HfZrCGe (P-6m2, #187) by GGA-PBEsol => resistivity ρ at 300 K 24.4 uOhm cm
W4Cr (I4/m) by HSE => calculated band gap 0.00 eV
Sc2AuZnSi2 (P-6m2, #187), with the lattice vectors of La2AuZnSi2 by r²SCAN => calculated band gap 0.00 eV
Ti4N (Pm-3m, #221) by BLYP => V/N 14.9 Å³ per atom
NbCo3Al2 (P4/mmm), at 5 GPa by SevenNet-0 (machine-learned potential) => min. optical phonon freq. at Γ (imag. as negative) 85.14 1/cm
MgCu2Ga (P4/mmm, #123) by GGA-PBEsol => min. optical phonon freq. at Γ (imag. as negative) 86.48 1/cm
anhydrous magnesium sulfate (Cmcm, #63) by DFT-LDA => calculated band gap 5.87 eV
Sc2Te (I4/mmm, #139), under biaxial strain of +1.5% in the (001) plane by DFT-LDA => mean density of states in a window of roughly ±0.2 eV centred on E_F 0.959 states/eV per atom, elastic strain energy 4.413 meV/atom, mean biaxial stress (tension positive) 2.000 GPa
ordered AlP0.6Sb0.4 (R3m, #160) by mBEEF => effective mass of electrons 0.38 mₑ
Au3AgZn4 (R-3m, #166), at 20 gigapascals by PBEsol+D3(BJ) => mean density of states in a window of roughly ±0.2 eV centred on E_F 0.224 states/eV per atom
Nb2Ru (P-3m1, #164), at 2 gigapascals by r²SCAN => mean density of states in a window of roughly ±0.2 eV centred on E_F 0.432 states/eV per atom
HfSnSe4 (C2/m, #12) by r2SCAN+D3(BJ) => mass per unit volume 6.522 g/cm^3, average nearest-neighbor distance 2.680 angstrom, lattice parameter a 13.97 angstrom, unit cell dimension b 3.777 angstrom, unit-cell parameter c 6.649 angstrom, lattice angle β of the conventional cell 117.2 degrees
Ga3BP4 (R3m, #160), uniaxial strain ∥ [0001]: -1% by GGA-PBEsol => calculated smallest direct gap 0.714 eV
ordered LiHgP0.5Sb0.5 (R3m, #160), uniaxial strain ∥ [1-100]: -1% by HSE => V/N 21.7 Å³ per atom
GeSbTe3 (P21/m) by SCAN+rVV10 (remark: doubtful) => mean density of states in a window of roughly ±0.2 eV centred on E_F 0.558 states/eV per atom
ordered AlP0.8Sb0.2 (R3m, #160), under biaxial strain of +1% in the (0001) plane by r²SCAN (remark: doubtful: the differences between the cells may be largely numerical noise or rounding; without LO-TO splitting) => highest Γ-point phonon frequency 465 1/cm